Computed values

α-cristobalite SiO2(101) with 4.9 single silanols per nm², band of the O-H stretch of weakly hydrogen-bonded OH bonded to Si (2 modes per cell) at the reacting site before the step O-H* + SiMe3Cl → O-SiMe2Cl* + CH4, 1.6 nm² cell by r2SCAN+rVV10 (remark: not checked against measurements) -> IR intensity per cell with the field normal to the surface 36 km/mol
amorphous indium gallium zinc oxide with an atomic ratio of In:Ga:Zn = 1:3:2, Ga atom (bonded to 5 O at 1.83 to 2.06 Å), defect-free quenched configuration #5 by r2SCAN (remark: such values missed their lab check; a learned potential made the glass; the sign means little, as η is near 1) -> ⁷¹Ga quadrupole coupling C_Q (eQV_zz/h) 9.0 MHz, η_Q 0.97
the reaction COOH* → COH* + O* on Co(0001) by harmonic transition-state theory on optB88-vdW//rev-vdW-DF2 (remark: the same calculation in rev-vdW-DF2 missed its lab check on barriers) -> log10(k_f/s⁻¹) at 200 °C 3.5, log10(k_f/s⁻¹) at 300 °C 5.1, log10(k_f/s⁻¹) at 400 °C 6.3, lg(k_rev/s⁻¹) at 300 °C, site-normalised, unit coverages 0.5
Mo(110)-(2×1) with 0.5 ML of O in threefold hollow sites, Hf atom (in Cl3Hf; bonded to 3 Cl, and to 2 O and Mo of the surface) of the adsorbed product of the step HfCl4 → HfCl3* + Cl*, coverage 0.89 × 10¹⁴ cm⁻² by RPBE ΔSCF on r2SCAN+rVV10 geometries (remark: not checked against measurements; the product may have lower forms; less sure for a transition metal in a compound) -> XPS chemical shift of Hf 4f7/2 vs. Hf bonded to 4 Cl in HfCl4(g) (adsorbate-free surface work function added) -2.89 eV
the gas-phase reaction cyclo[C(CH3)(SiI3)CHCHCHCH] → cyclo[C(CH2)CHCHCHCH] + SiHI3 by rev-vdW-DF2//PBE0-D3(BJ) (remark: not checked against measurements) -> ΔH_298K of reaction 123.5 kJ mol⁻¹
one Mo atom adsorbed on a freestanding 1H-MoS2 monolayer bearing one upper-surface V_S, at 2% biaxial tension by r2SCAN+rVV10 (remark: this method missed its lab check; the top is a crossing of two electronic states) -> energy of the transition state for crossing the sheet, with the free atom as zero -1.04 eV, transition-state energy of through-layer migration, bulk molybdenum as reference 4.95 eV, ΔE_TS for passing through the sheet (ref. adatom on pristine sheet) 0.38 eV
hydroxylated monoclinic HfO2(-111), with 2.3 terminal OH and 2.3 bridging OH per nm², band of the Hf-O stretch of O bonded to Hf and Si (mixed with the skeletal bend at Si bonded to three C and O; one mode per cell) at the reacting site after the step O-H* + SiMe3Cl → O-SiMe3* + HCl, 1.3 nm² cell by r2SCAN+rVV10 (remark: not checked against measurements; the product may have lower forms; less sure, as it couples to atoms that were held) -> IR intensity per cell with the field normal to the surface 8.6 km/mol
amorphous In-Zn mixed oxide with a molar In-to-Zn ratio of 1:3, Zn atom (neighbours O at 1.88, 1.99, 2.03 and 2.08 Å; nearest metal Zn at 2.94 Å; 3.68 Å from the defect) at an O vacancy (charge +2; the missing O was bonded to 4 In; nearest metals In at 2.2 Å, In at 2.5 Å, In at 2.6 Å, In at 2.6 Å and Zn at 2.9 Å) by r2SCAN ΔSCF (remark: not checked against measurements; a learned potential made the glass; without the cell's charged background, about 0.2 eV higher per unit of positive charge) -> ΔE_B(Zn 2p) with respect to the pristine-film Zn average 0.09 eV
TaSi2 in P6222, 0.2 at.% excess Si by r2SCAN + dilute-defect thermodynamics (remark: this method missed its lab check on diffusion in compounds) -> c-axis effective activation energy for diffusion mediated by Si vacancies at 300 °C, E_f + E_m 3.91 eV, E_a = E_f + E_m for diffusion along [001] mediated by Ta antisite-vacancy pairs at 300 °C, effective value 9.64 eV, effective activation energy of Si interstitial diffusion along the c axis at 300 °C (formation + migration) 3.66 eV
SiCl2I adsorbed on Si-terminated TiSi(210) (axes b < c < a) by r2SCAN+rVV10//rev-vdW-DF2 (remark: the same calculation in rev-vdW-DF2 missed its lab check; some starts fell apart, so it may be short-lived) -> formation energy relative to HCl(g), SiH4(g), HI(g) and H2(g) -4.14 eV
6-cation-layer unsupported (001) slab of anatase TiO2 (space group I41/amd), 2×2 slab model with a 57 Å² cross section, 3 NH3 added to each of its two faces by one-shot HSE06 on r2SCAN+rVV10 orbitals and geometries (remark: not checked against measurements; sensitive to the arrangement of H; the k-mesh can miss a band edge) -> ionization energy of the surface with the higher vacuum level 5.92 eV, depth of the valence band maximum below the lower of the two surface vacuum levels 5.35 eV
gas-phase ligand substitution of IrF6 with SiH3N(CH3)2, giving Ir(N(CH3)2)F5 and releasing SiH3F by transition-state theory with Eckart tunneling on PBE0-D3(BJ)//ωB97X-D3(BJ) (remark: not checked against measurements; in ωB97M-V at 300 °C it's limited by collisions, so only an upper bound; needs a change of spin, so may be far slower; overstated, as the saddle lies below the reactants; strong spin-orbit coupling is left out) -> log10 of the second-order rate constant (cm^3 molecule^-1 s^-1) for the S = 3/2 pathway at 100 °C in the infinite-pressure limit -9.9, log10 of the second-order rate constant (cm^3 molecule^-1 s^-1) for the S = 3/2 pathway at 200 °C in the infinite-pressure limit -10.5, log10 of the second-order rate constant (cm^3 molecule^-1 s^-1) for the S = 3/2 pathway at 300 °C in the infinite-pressure limit -10.9, log10 of the second-order rate constant (cm^3 molecule^-1 s^-1) for the S = 3/2 pathway at 400 °C in the infinite-pressure limit -11.2
a stack of monoclinic HfO2(010) between W(110) electrodes with 5.6 more O per nm², interface 1 by r2SCAN (remark: one small model of the interface; the same calculation in HSE06 failed its lab check on electron barriers) -> p-type Schottky barrier height (Fermi level to oxide VBM) 3.50 eV
one Sb atom on a perfect, vacancy-free 1T-TiS2 ML sheet (freestanding), adsorbed state, relaxed by r2SCAN+rVV10 (remark: this method missed its lab check) -> perpendicular distance from the mid-plane of the sheet 2.96 Å
wurtzite GaN with Zn on 8.33% of the cation sites and Nb on 4.17% of the cation sites, stress-free, one quasi-random Ga42Zn4Nb2N48 cell, single domain by r2SCAN+rVV10 (remark: not checked against measurements) -> elastic stiffness C11 340 GPa, elastic stiffness C12 135 GPa, elastic stiffness C13 104 GPa, elastic stiffness C33 368 GPa, elastic stiffness C44 89 GPa
N2 on F/Ir(111) at an F precoverage of 13.6 atoms/nm², supercell area of 1.03 nm² by rev-vdW-DF2 -> q_ads (Bader) 0.08 e, adsorbate-induced work function change -0.29 eV, maximum harmonic vibrational wavenumber of the adsorbate 2271 1/cm
bare α-Al2O3(0001), ordered monolayer of the sulfonic acid C10H5F17O3S (R-SO3H → RSO3* + H*, R = 1H,1H,2H,2H-perfluorodecyl, H* on a surface anion), 3.41 molecules per nm², 2 per cell by rev-vdW-DF2 (remark: this kind of calculation missed its lab check; such tilts were far too large) -> avg. tail tilt vs. surface normal 38.5 deg
GaN, Ag in an interstitial position, net magnetization 1 μB (q = +2), 0 μB (q = +1) by DD-r2SCAN + one-dimensional multiphonon theory with HSE06 coupling (remark: such values missed their lab check badly, and real capture can be far faster) -> hole trapping cross-section at 300 K, direct multiphonon mechanism, trap charge +1 before capture 2e-17 cm²
V_O defect in the interface region of a-Al2O3 on a-In3GaZn2O8, site in the amorphous In3GaZn2O8 film, 2.8 Å off interface 2, bonds to 1 gallium, 1 indium and 1 zinc by TASK (remark: one site in one model; includes a wider rearrangement of the stack; not converged with the cell's size; a lower structure may be missing; the same calculation in HSE06 missed its lab check) -> disproportionation energy U_eff for 2 D^q → D^(q+1) + D^(q−1), q = +1 -0.76 eV
amorphous Si3N4, surface groups: 4.3 NH2/nm² + 4.3 NH/nm², reaction [C2H2N3]* + Ru(tmm)(CO)3 → [C2H2N3]Ru(tmm)(CO)2* + CO (Ru(tmm)(CO)3 = tricarbonyl(trimethylenemethane)ruthenium) at a full inhibitor layer of 1,2,4-triazole (bound by triazole + NH2* → C2H2N3* + NH3; 3.4 per nm²), less one molecule per cell,, surface cell area 1.16 nm² by optB88-vdW//r2SCAN+rVV10 (remark: not checked against measurements; from a constrained structure, not a true saddle; its edge-sharing tetrahedra may be unusually reactive; one patch of a glass that a learned potential made; the slab has a lower form) -> saddle-point energy relative to the isolated reactants 0.11 eV, activation energy E_a referenced to the adsorbed state 1.07 eV
electron-attachment-induced fragmentation of vapor-phase SiBrI3 into SiBrI2⁻ and neutral I by r2SCAN-D4//ωB97X-D3(BJ) (remark: not checked against measurements) -> thermochemical threshold at 0 K -0.30 eV
isolated slab with 6 metal-atom layers built from bulk P42/nmc Hf0.5Zr0.5O2 in the (101) orientation, orientation given in the axes of a 3.6 × 3.6 × 5.2 Å cell, Hf planes alternating with Zr planes, both faces clean by r2SCAN+rVV10 (remark: not checked against measurements; the k-mesh can miss a band edge) -> E_ea relative to the bulk conduction-band edge (mean of both sides) 2.80 eV
Sc-doped wurtzite AlN with Sc on 45.8% of cation sites, zero pressure, one Al26Sc22N48 SQS by HSE06 -> longitudinal bulk acoustic wave velocity along the c axis, open circuit 8.04 km/s
the reaction MoO2(NH)Cl* → MoO2Cl* + NH* on Mo/N-terminated β-Mo2N(001) by RPBE//rev-vdW-DF2 (remark: the program warned about an electronic state) -> energy barrier for the surface reaction from the adsorbed initial state 1.02 eV